Simulation summary

Within PET-MAD-S 1.6 (machine-learned potential), SnZnS2 (P-3m1) is found to have a lowest zone-center optical phonon frequency (negative if imaginary) of -107.1 cm^-1.